Calculated properties

Formula & System & Functional & Remark & Reaction threshold energy from thermochemistry at 0 K [eV] \\
\hline
e + WCl$_3$ → Cl + WCl$_2$+ + 2e (dissociative ionization, gas phase) & - & r2SCAN-D4//ωB97X-D3(BJ) & not checked against measurements & 12.44 \\
the gas-phase ion-pair formation e⁻ + GeH(NMe2)2 → GeH(NMe2)⁺ + NMe2⁻ + e⁻ & - & B2GP-PLYP-D3(BJ)//ωB97X-D3(BJ) & not checked against measurements & 9.07 \\
gas-phase DEA reaction FeOF$_2$ + e⁻ → FeOF⁻ + F & - & B2GP-PLYP-D3(BJ)//ωB97X-D3(BJ) & not checked against measurements; the double hybrid and the other functionals disagree; spin-contaminated; an electronic state is unsure & -0.12 \\
the gas-phase dissociative ionization e⁻ + ZnMe(hfac) → Zn(hfac)⁺ + CH3 + 2 e⁻ & hfac: hexafluoroacetylacetonato & B2GP-PLYP-D3(BJ)//ωB97X-D3(BJ) & not checked against measurements & 10.95 \\
gas-phase ion-pair formation e⁻ + InMe2(OMe) → InMe2⁺ + OCH3⁻ + e⁻ & - & r2SCAN-D4//ωB97X-D3(BJ) & not checked against measurements & 7.66 \\
appearance of O⁺ from gaseous SnOBr$_2$ under electron impact (co-products: SnBr$_2$ + 2 e⁻) & - & r2SCAN-D4//ωB97X-D3(BJ) & not checked against measurements & 16.24 \\
gas-phase dissociative ionization e⁻ + GeMe3(OAc) → GeMe3⁺ + OAc + 2 e⁻ & - & r2SCAN-D4//ωB97X-D3(BJ) & not checked against measurements & 10.40 \\
the gas-phase dissociative electron attachment e⁻ + InF2 → InF + F⁻ & - & CCSD(T)//ωB97X-D3(BJ) & not checked against measurements & -0.84 \\
gas-phase dissociative ionization e⁻ + WO2(NEtMe)2 → WO2(NEtMe) + NEtMe⁺ (rearranged) + 2 e⁻ & - & B2GP-PLYP-D3(BJ)//ωB97X-D3(BJ) & not checked against measurements & 9.21 \\
the gas-phase ion-pair formation e⁻ + HNsBu2 → CH3CH2CH(CH3)NH⁺ (rearranged) + CH3CHCH2CH3⁻ + e⁻ & parent molecule: di-sec-butylamine & r2SCAN-D4//ωB97X-D3(BJ) & not checked against measurements & 8.12 \\
the gas-phase dissociative ionization e⁻ + IrO2I2 → IrO2I + I⁺ + 2 e⁻ & - & r2SCAN-D4//ωB97X-D3(BJ) & not checked against measurements; includes a large, rough spin-orbit shift & 11.24 \\
e + SiOClBr → Cl + SiOBr+ + 2e (dissociative ionization, gas phase) & - & PBE0-D3(BJ)//ωB97X-D3(BJ) & not checked against measurements & 13.37 \\
gas-phase dissociative ionization e⁻ + PEt3 → PEt2⁺ + C2H5 + 2 e⁻ & - & PBE0-D3(BJ)//ωB97X-D3(BJ) & not checked against measurements & 10.26 \\
e + HfClBr → Cl + HfBr+ + 2e (dissociative ionization, gas phase) & - & CCSD(T)//ωB97X-D3(BJ) & not checked against measurements & 12.20 \\
the gas-phase dissociative ionization e⁻ + MoCl(NCMe) → Mo(NCMe)⁺ (rearranged) + Cl + 2 e⁻ & NCMe: acetonitrile & ωB97M-V//ωB97X-D3(BJ) & not checked against measurements; a ground state's spin is unsure & 9.99 \\
the gas-phase dissociative electron attachment e⁻ + TiF2(OH) → TiF(OH)⁻ + F & - & CCSD(T)//ωB97X-D3(BJ) & not checked against measurements & 5.69 \\
Br⁻ + BCl$_2$⁺ ion-pair channel of gas-phase BCl$_2$Br under electron impact & - & r2SCAN-D4//ωB97X-D3(BJ) & not checked against measurements & 8.32 \\
the gas-phase dissociative electron attachment e⁻ + W(PF3)3 → W(PF3)2⁻ + PF3 & - & B2GP-PLYP-D3(BJ)//ωB97X-D3(BJ) & not checked against measurements & 1.03 \\
gas-phase dissociative electron attachment e⁻ + ZrCl3(SMe) → ZrCl3⁻ + SMe & - & CCSD(T)//ωB97X-D3(BJ) & not checked against measurements; a ground state's spin is unsure & 2.15 \\
the gas-phase ion-pair formation e⁻ + SbH2Br → SbH2⁺ + Br⁻ + e⁻ & - & ωB97M-V//ωB97X-D3(BJ) & not checked against measurements & 8.00 \\
the gas-phase dissociative electron attachment e⁻ + CrOF4 → CrF4 + O⁻ & - & PBE0-D3(BJ)//ωB97X-D3(BJ) & not checked against measurements; the double hybrid and the other functionals disagree & -0.05 \\
gas-phase TiF$_2$⁺ production via e⁻ + TiF$_2$(OH) → TiF$_2$⁺ + OH + 2e⁻ & - & ωB97M-V//ωB97X-D3(BJ) & not checked against measurements & 12.97 \\
gas-phase dissociative ionization e⁻ + InMe2(SiMe3) → InMe(SiMe3)⁺ + CH3 + 2 e⁻ & - & PBE0-D3(BJ)//ωB97X-D3(BJ) & not checked against measurements & 7.90 \\
gas-phase ion-pair formation e⁻ + WO2(OMe) → WO2⁻ + OCH3⁺ (rearranged) + e⁻ & - & PBE0-D3(BJ)//ωB97X-D3(BJ) & not checked against measurements & 10.08 \\
gas-phase dissociative ionization e⁻ + HfCl2(OMe)2 → HfCl2(OMe) + OCH3⁺ (rearranged) + 2 e⁻ & - & B2GP-PLYP-D3(BJ)//ωB97X-D3(BJ) & not checked against measurements & 12.52 \\
gas-phase dissociative electron attachment e⁻ + GeMe3(Me-amd) → GeMe3⁻ + Me-amd & Me-amd: N,N'-dimethylacetamidinato & r2SCAN-D4//ωB97X-D3(BJ) & not checked against measurements & 1.97 \\
dissociation of an isolated FeCl$_2$(CO) molecule into FeCl(CO) and Cl⁻ upon capture of a free electron & - & PBE0-D3(BJ)//ωB97X-D3(BJ) & not checked against measurements & 0.00 \\
gas-phase dissociative electron attachment e⁻ + GeH2Me2 → GeH2Me⁻ + CH3 & - & ωB97M-V//ωB97X-D3(BJ) & not checked against measurements & 1.95 \\
Br⁻ + NbO$_2$⁺ ion-pair channel of gas-phase NbO$_2$Br under electron impact & - & ωB97M-V//ωB97X-D3(BJ) & not checked against measurements & 8.59 \\
the gas-phase ion-pair formation e⁻ + HfCl(NMe2)2 → Hf(NMe2)2⁺ + Cl⁻ + e⁻ & - & r2SCAN-D4//ωB97X-D3(BJ) & not checked against measurements & 7.47 \\
e + IrHCl$_2$ → Cl + IrHCl+ + 2e (dissociative ionization, gas phase) & - & CCSD(T)//ωB97X-D3(BJ) & not checked against measurements & 12.81 \\
gas-phase ion-pair formation e⁻ + Rh(EtCp)(CO) → Rh(CO)⁺ + EtCp⁻ + e⁻ & - & ωB97M-V//ωB97X-D3(BJ) & not checked against measurements; a ground state's spin is unsure & 8.88 \\